DFT results

N-decorated Σ3 (111)[1-10] STGB of BCC Mo (interstitially segregated, 5.82 solute atoms per square nanometre) was studied in r2SCAN + Landauer transport (remark: this method missed its lab check on pure metals' clean boundaries), where its specific resistance added to the clean boundary's equals 0.343 fΩ m², its specific resistance equals 1.13 fΩ m², its mean electron reflection probability equals 57.7 % and its Landauer conductance per area equals 0.5121 ×10¹⁵ S/m².